Computed values

rhombohedral GaVC2 in R3m; GGA-PBEsol (remark: doubtful); mean electron mass 0.63 electron masses
wurtzite AlP, (11-20) surface plane, 5.8 Å thick layer; GGA-PBEsol; ionization potential 5.79 eV
cubic Laves phase HfNi2, point defect Au_Ni, substituted fraction x = 1/16; MACE-MPA-0 (machine-learned potential); substitution energy 0.55 eV
orthorhombic RuB2 in Pmmn, (100) surface plane, 5.7 Å thick layer; r2SCAN+rVV10; density of states within about 0.2 eV of the Fermi level 0.335 states/eV per atom
monoclinic ordered Hf0.5Zr0.5S2 in P2/m, freestanding sheet, 2 monolayers; r²SCAN; ionization potential 6.68 eV
tetragonal ZrCuSiAs in P4/nmm, point defect Si_Cu^0, 32 atoms per supercell; optB86b-vdW; density of states within about 0.4 eV of the Fermi level 0.316 states/eV per atom
hexagonal FeTaS4 in P-6m2; GGA-PBEsol; density of states within about 0.4 eV of the Fermi level 0.575 states/eV per atom; spin polarisation near the Fermi level -11.68 %; largest spin moment on one atom 1.794 μB
cubic Na3Bi in Fm-3m; PET-OMat-S (machine-learned potential); volume 28.7 Å³ per atom
NiAs-type NiBi in P63/mmc, (11-20) surface, 10.3 Å film; r²SCAN; work function 4.32 eV
phenacite-type Ge3N4, (0001) surface plane, 6.2 Å thick layer; GGA-PBE; ionization potential 6.19 eV
tetragonal TiNbO4 in I-4m2, (100) surface plane, 7.8 Å thick layer; GGA-PBEsol; density of states within about 0.2 eV of the Fermi level 0.184 states/eV per atom; largest spin moment on one atom 0.000 μB
monoclinic Pb4O2SeTe in P2/m; MACE-MPA-0 (machine-learned potential); energy of formation -0.66 eV per atom
tetragonal AgInS2, (110) surface plane, 6.2 Å thick layer; GGA-PBEsol; electron affinity 4.33 eV
tetragonal ThGa2 in I4_1/amd, point defect Ge_Ga, biaxial ε∥ = +1.6% on (001), doping level 1/20; GGA-PBEsol (remark: doubtful); substitution energy 0.18 eV
HfZrPtS6, neutral S-on-Pt antisite in a sheet, 36-atom cell; HSE06@PBE (remark: doubtful); electron affinity 4.69 eV
ilmenite CdSnO3 in R-3, (0001) surface, 5.0 Å film; GGA-PBE (remark: doubtful: it includes the strain energy of another functional's geometry); surface energy 0.49 J/m²
orthorhombic CrB, (001) surface plane, 8.7 Å thick layer; rev-vdW-DF2; density of states within about 0.2 eV of the Fermi level 0.768 states/eV per atom; spin polarisation near the Fermi level 12.98 %; largest spin moment on one atom 1.177 μB
tetragonal CuRh2Se4 in I4_1/amd, point defect Bi_Se, substituted fraction x = 1/16; r2SCAN+SOC (remark: doubtful: it includes the strain energy of another functional's geometry); substitution energy 0.94 eV
orthorhombic Na2Au3 in Immm, (100) surface plane, 7.1 Å thick layer; PBE+D3(BJ); work function 4.10 eV
C49 TiSi2 in Cmcm, (001) surface, 3.5 Å film; revPBE (remark: doubtful: it includes the strain energy of another functional's geometry); surface energy 1.64 J/m²
rhombohedral GaFeO3 in R32, point defect In_Ga, substituted fraction x = 1/8; PBEsol+U (remark: not the ground state); net spin moment of the cell 40 μB; largest spin moment on one atom 4.245 μB
orthorhombic B6P4SbAs in C222; MACE-MPA-0 (machine-learned potential); energy of formation -0.14 eV per atom
BaSb2O6 in P-31m, Si substituting for Sb, 1 in 6; GGA-PBEsol; computed widest gap near the Fermi level 2.731 eV; computed gap between filled and empty levels 0.000 eV
trigonal HfSe2 in P-3m1, point defect Sb_Se, biaxial ε∥ = -3% on (0001), doping level 1/18; LDA (remark: doubtful: it includes the strain energy of another functional's geometry); substitution energy 2.26 eV